## Ag1 Cd2 Ga1 Se4 (I-42m), (100)-oriented surface, 9.0 Å film
LDA results
ionization potential: 5.8 eV

## D022 NbAl3 (I4/mmm), arsenic-for-niobium substitution, 20% As
HSE results
density of states within about 0.4 eV of the Fermi level: 0.160 states/eV per atom